oxygen vacancy in amorphous indium–gallium–zinc oxide (In:Ga:Zn atomic ratio 3:2:1), 174-atom sample no. 7; r2SCAN + transition-state theory (remark: a learned potential made the glass; not checked against measurements); activation energy of the defect's diffusivity (charge +2, 100 to 400 °C) 1.04 eV; log10 of the diffusivity's Arrhenius prefactor in cm²/s (charge +2, 100 to 400 °C) -1.8
Si (space group Fd-3m), boron interstitial at the 30° Shockley partial, Burgers vector 1/6⟨112⟩, line along ⟨110⟩, glide plane (111), core structure: glide set, with its core atoms paired along the line, one defect per 15.4 Å of line; HSE06 on r2SCAN geometries (remark: the same calculation in r2SCAN missed its lab check); binding energy to the dislocation (positive if they attract, Fermi level 0.16 eV above the valence band) 0.80 eV; binding energy to the dislocation (positive if they attract, Fermi level 1.11 eV above the valence band) 1.56 eV
β-CSi, point defect Cl<sub>C</sub>, 3C polytype, charge +2, spin 1/2, about Td symmetry, nucleus: C with 4 Si at 1.88 to 1.89 Å, 3.27 Å from the atom with the most spin, mean of 12 alike; r2SCAN on HSE06 geometries (remark: the cell is far too small for this state); net spin on the atom (in its Voronoi cell) 0.003 electrons
polar orthorhombic (Pca21) Hf0.5Zr0.5O2 with Ga on 6.25% of the cation sites and compensating vacancies on 1.56% of the O sites, clamped to the polar phase's (111) plane at +2% biaxial strain, in its own lowest orientation, one quasi-random Hf15Zr15Ga2O63 cell; DFT-LDA (remark: not checked against measurements); energy relative to the polar Pca21 film 0.0 meV per formula unit
wurtzite GaN (space group P6<sub>3</sub>mc), point defect Ca<sub>Ga</sub>, net spin 1 μB at charge 0 and 0 μB at charge -1; r2SCAN + one-dimensional multiphonon theory with HSE06 coupling (remark: from an extrapolated curve; near or past the s-wave limit, so it only shows fast capture; such values missed their lab check badly, and real capture can be far faster); direct multiphonon capture cross-section at 300 K (hole capture at charge -1) 1.3e-13 cm²
near-interface oxygen vacancy in the Al<sub>2</sub>O<sub>3</sub>/Ga-terminated GaAs(001) stack, 1.1 Å into the amorphous Al2O3 from interface 1, the upper cation-terminated (001) face of GaAs against Al2O3, total charge +1, reaction: H in the O vacancy → the vacancy + H on a nearby anion; r2SCAN meta-GGA (remark: one path at one site in one model; not checked against measurements); forward barrier 1.39 eV; reverse barrier 0.64 eV; reaction energy (final less initial state) 0.75 eV
CH<sub>2</sub>C(O)CHCO(ads) → CHC(O)CHCO(ads) + H(ads) on the Co(0001) surface; rev-vdW-DF2 (remark: this method missed its lab check); activation barrier from the adsorbed reactant 0.81 eV
gas-phase reaction Rh(thd)(cod) → Rh(thd) + cod, cod: 1,5-cyclooctadiene, thd: 2,2,6,6-tetramethyl-3,5-heptanedionato; PBE0-D3(BJ) (remark: not checked against measurements; the functionals disagree widely; a ground state's spin is unsure); bond dissociation enthalpy at 298 K 373.2 kJ/mol; reaction entropy at 298 K and 1 bar 216 J/(mol K)
gaseous ScF2, name: scandium difluoride; PBE0-D3(BJ)//ωB97X-D3(BJ); adiabatic ionization energy 7.02 eV
β-Si<sub>3</sub>N<sub>4</sub>(0001) termination carrying 6.0 NH<sub>2</sub> + 6.0 NH per nm², surface N atom (bonded to 2 Si, and to Hf of the adsorbate; 1.5 Å below the adsorbate-free surface's top heavy atom) beside the adsorbed product of the step N-HfCl3* + NH3 → N-HfCl2(NH2)* + HCl (earlier: HfCl4 binds at N-H and loses Cl as HCl), coverage 0.67 per nm²; r2SCAN+rVV10 (remark: the product may have lower forms); bond length N-Si 1.70 Å; bond length N-Hf (to the adsorbate) 2.11 Å
interstitial O in a stack of amorphous HfO2 between W(110) electrodes with 6.2 more O per nm², 1.3 Å from the electrode's outer plane at interface 1, 8.8×10¹³ per cm²; HSE06 hybrid DFT (remark: one site in one model; includes a wider rearrangement of the stack; only its sign was checked against measurements); shift of the electron barrier (positive if the effective work function rises) -0.05 eV
tetragonal (P4mm) BaTiO<sub>3</sub>(001) sandwiched between RuO<sub>2</sub>-terminated SrRuO<sub>3</sub>(001) electrodes under short-circuit conditions, 13 cation planes thick, ending in BaO, cubic perovskite SrRuO3 strained to fit the film, abrupt single-domain model; r2SCAN+rVV10 (remark: not checked against measurements; sensitive to spin); electric displacement field in the film's middle 13.6 μC/cm²